Calculated properties

1. cubic diamond (C), Sn–O complex (Sn_{C}–O_{C}), charge +1, spin 1/2, about Cs symmetry, nucleus: C with 4 C at 1.49 to 1.55 Å, 1.49 Å from the atom with the most spin, mean of 2 alike: r2SCAN on HSE06 geometries net spin on the atom (in its Voronoi cell) 0.000 electrons
2. α-quartz SiO2(0001) with 9.7 geminal silanols per nm², band of the Si-O stretch of OH bonded to Si (the lower in wavenumber of 2 such; one mode per cell), 1.4 nm² cell: rev-vdW-DF2 mean length of the stretching bonds 1.650 Å
3. Ti (space group P63/mmc), As on Ti's site at the top of the slip by 1/3[-12-10] on (10-10): r2SCAN (remark: this method probably overstates the magnetism) distance from As to its nearest atom (on the site nearest the fault plane) 2.693 Å, distance from As to its nearest atom (far from the fault) 2.814 Å
4. amorphous indium-zinc oxide (1:5 In:Zn), Zn atom (neighbours O at 1.92, 1.95 and 1.98 Å; H at 1.76 Å; nearest metal Zn at 2.73 Å; 1.76 Å from the defect) at an O vacancy holding one H (charge +1; as H on metal; the missing O was bonded to 4 Zn; nearest metals Zn at 1.9 Å, Zn at 2.0 Å, Zn at 2.0 Å, Zn at 2.6 Å and In at 3.0 Å): LAK on r2SCAN geometries (remark: such values missed their lab check; a learned potential made the glass) quadrupole coupling C_Q of ⁶⁷Zn 18.8 MHz, field-gradient asymmetry η 0.23
5. unpassivated clean AlSb(110) surface, reaction AsH3(g) → AsH2* + H* (dissociative adsorption; AsH2 goes to the Al atom and H to the Sb atom) at two bonded surface atoms (bare Al and bare Sb), 1.61 nm² simulation cell: transition-state theory on HSE06-D3(BJ)//r2SCAN+rVV10 (remark: r2SCAN+rVV10 missed its lab check on barriers; a higher saddle may lie on the way) log10 of the rate of crossing the barrier in s⁻¹ (from the gas at 1 Torr, per free site, 400 °C) 1.8, log10 of the rate of crossing the barrier in s⁻¹ (from the gas at 1 Torr, per free site, 550 °C) 2.1, log10 of the rate of crossing the barrier in s⁻¹ (from the gas at 1 Torr, per free site, 700 °C) 2.2, log10 of the rate constant of crossing the barrier in s⁻¹ (from the adsorbed state, 400 °C) 4.9, log10 of the rate constant of crossing the barrier in s⁻¹ (from the adsorbed state, 550 °C) 6.3, log10 of the rate constant of crossing the barrier in s⁻¹ (from the adsorbed state, 700 °C) 7.3
6. clean NiSi(010) surface (indexed in Pnma with b as the shortest axis), surface Si atom (bonded to 4 Ni and Si, and to Br of the adsorbate; 0.1 Å above the adsorbate-free surface's top heavy atom; one of 2 alike) beside reacted TiBr4 (split into Br3Ti (on Ni and Si) and Br (on Si)), adsorbate coverage of 0.89 per nm²: RPBE ΔSCF on r2SCAN+rVV10 geometries (remark: its lab check passed, but had no case like this; the thin slab distorts; the surface is metastable, as it has a lower form; other products may be lower) core-level Si 2p3/2 binding energy (from the Fermi level, calibrated to one measured line) 99.88 eV, core-level Si 2p3/2 binding-energy shift (relative to the substrate's own line) 0.20 eV
7. (100) AgCl surface, reaction Ag* + Cl* + CO(g) → Ag vacancy + AgCl(CO)(g) at a top Ag atom (originally bonded to 4 Cl), in-plane supercell area: 1.81 nm2: r2SCAN+rVV10 (remark: not checked against measurements; the whole slab distorted, so it may not be the real surface) overall reaction energy per atom removed 1.59 eV
8. monoclinic HfO₂ (space group P2₁/c), S–Al complex (S_{O}–Al_{Hf}), charge -1, on the O site with 4 Hf at 2.14 to 2.25 Å, atom: S with 1 Al at 2.24 Å, 3 Hf at 2.48 to 2.54 Å and 5 O at 2.72 to 2.85 Å, part of the defect: PBEsol ΔSCF on r2SCAN geometries (remark: such values missed their lab check, which had only other elements) core-level S 2p binding-energy shift (relative to S on O's site at charge 0) 0.11 eV
9. interstitial Sb impurity in a-Si:H with hydrogen concentration of 10 at.%, averaged over cells with only the lowest-energy site of each counted: DD-PBE0 on r2SCAN geometries (remark: not checked against measurements; a learned potential made the glass; an electronic state is unsure; a charge between them is left out, as it didn't stay on the guest) transition level above valence band (+1/-1) 0.75 eV
10. single Nb_Si substitution 0.3 Å below the Si-terminated (021) surface of C49-TiSi₂, lattice parameters a < c < b: rev-vdW-DF2 (remark: this method missed its lab check on pure metals; the real surface would probably be partly covered by its own adatoms) substitution energy (Nb taken from solid Nb, Si returned to solid Si) 1.53 eV, segregation energy (from the like site 5.1 Å deep, negative if this site is favored) -0.61 eV
11. Ge(110), each top Ge atom capped by one H, after adsorption of 2.9 HCl nm⁻², in-plane supercell area: 1.36 nm2: r2SCAN+rVV10 (remark: a rebuilt layer, which a real surface needn't reach; from a provisional projection) mean ICOHP of the intact back bonds to Ge before the modification (lifted surface Ge bonded to 2 Cl of the added atoms) -5.32 eV, mean ICOHP of the intact back bonds to Ge after the modification (lifted surface Ge bonded to 2 Cl of the added atoms) -5.41 eV
12. hydroxylated α-Al₂O₃(0001) surface with 15.3 bridging OH groups per nm², Al atom (in C4H13AlNO; bonded to H, O and N, and to 3 O of the surface) of the adsorbed product of the step O-AlH2(NEtMe2)* + H2O → O-AlH(OH)(NEtMe2)* + H2 (earlier: AlH3(NEtMe2) binds at O-H and loses H as H2), adsorbate coverage of 0.73 per nm²: r2SCAN ΔSCF on r2SCAN+rVV10 geometries (remark: not checked against measurements; the product may have lower forms) core-level Al 2p3/2 binding-energy shift (relative to Al bonded to 3 H and N in gaseous AlH3(NEtMe2)) -1.04 eV, initial-state part of the Al 2p3/2 shift (relative to Al bonded to 3 H and N in gaseous AlH3(NEtMe2)) -0.15 eV, final-state (screening) part of the Al 2p3/2 shift (relative to Al bonded to 3 H and N in gaseous AlH3(NEtMe2)) -0.89 eV